Simulation summary

HSE06 run on Na1 O4 (C2/m, no. 12) finished: theoretical lowest direct bandgap = 1.49 eV, density = 2.07 g/cc
HSE06 run on Cu1 K1 Te1 (P6_3/mmc, no. 194) finished: theoretical lowest direct bandgap = 1.65 eV